Calculated properties

Task: estimate the LDA result for Cl$_6$NS$_2$Sb [No. 71] (at 1.5 GPa).
Answer: calculated E$_g$^dir 1.329 eV